Calculated properties

1. bare GaP(110) surface, etch step CF3I(g) → CF2 (on 1 Ga) + F (on 1 Ga) + I (on 1 P) (CF3I breaking its C-I bond), 1.25 nm² cell: r2SCAN+rVV10 Bader charge of the reacting C at the TS 1.47 e, Bader charge of the reacting I at the TS 0.04 e
2. otherwise H-saturated 4H-SiC(0001), reaction H(g) + CH3* → CH2* + H2(g) (abstraction by a radical) at a surface Si atom, a neighbouring Si bears H, 0.98 nm² cell: r2SCAN+rVV10 net Bader charge of the reacting C atom at the saddle point -0.84 e